First-principles data

Formula, System, Method, Remark, Result
wurtzite Al0.67Sc0.33N with Ca on 2.08% of the cation sites and O on 2.08% of the anion sites, "stress-free, one quasi-random Al31Sc16CaN47O cell, single domain", HSE06, not checked against measurements, C11 306 GPa; C12 148 GPa; C13 134 GPa; C33 194 GPa; C44 103 GPa
"wurtzite AlN alloyed with Mg and Ti at 16.7% and 16.7% of the cation sites, respectively", "(0001) monodomain film, in-plane biaxial strain +3%, a single quasi-random Al₃₂Mg₈Ti₈N₄₈ configuration", r2SCAN+rVV10, not checked against measurements, C11 297 GPa; C12 115 GPa; C13 120 GPa; C33 153 GPa; C44 119 GPa
"wurtzite GaN alloyed with Mg and Si at 8.33% and 8.33% of the cation sites, respectively", "(0001) monodomain film, in-plane biaxial strain -2%, a single quasi-random Ga₄₀Mg₄Si₄N₄₈ configuration", LDA, not checked against measurements, C11 387 GPa; C12 165 GPa; C13 110 GPa; C33 429 GPa; C44 88 GPa
polar orthorhombic (Pca21) HfO2 with Gd on 12.5% of the cation sites and compensating vacancies on 3.12% of the O sites, "stress-free, one quasi-random Hf28Gd4O62 cell, single domain, axis 1 the long one and 3 along the polarization as counted from fluorite", r2SCAN+rVV10, not checked against measurements, C11 338 GPa; C22 380 GPa; C33 383 GPa; C23 133 GPa; C13 116 GPa; C12 149 GPa
polar orthorhombic (Pca21) HfO2 with Sc on 3.12% of the cation sites and Ta on 3.12% of the cation sites, "stress-free, one quasi-random Hf30ScTaO64 cell, single domain, axis 1 the long one and 3 along the polarization as counted from fluorite", r2SCAN, not checked against measurements, C11 382 GPa; C22 415 GPa; C33 408 GPa; C23 132 GPa; C13 109 GPa; C12 145 GPa
polar orthorhombic (Pca21) HfO2 with Lu on 12.5% of the cation sites and compensating vacancies on 3.12% of the O sites, "stress-free, one quasi-random Hf28Lu4O62 cell, single domain, axis 1 the long one and 3 along the polarization as counted from fluorite", PBEsol, not checked against measurements, C11 337 GPa; C22 375 GPa; C33 380 GPa; C23 130 GPa; C13 113 GPa; C12 145 GPa
"wurtzite AlN alloyed with Ca and Zr at 16.7% and 16.7% of the cation sites, respectively", "stress-free, Al₃₂Ca₈Zr₈N₄₈ SQS supercell, one configuration, monodomain", r2SCAN, not checked against measurements, C11 266 GPa; C12 129 GPa; C13 113 GPa; C33 220 GPa; C44 80 GPa
wurtzite AlN with Hf on 6.25% of the cation sites and compensating vacancies on 2.08% of the cation sites, "(0001) film at 0% biaxial strain, one quasi-random Al44Hf3N48 cell, single domain", r2SCAN+rVV10, not checked against measurements, C11 370 GPa; C12 140 GPa; C13 110 GPa; C33 327 GPa; C44 111 GPa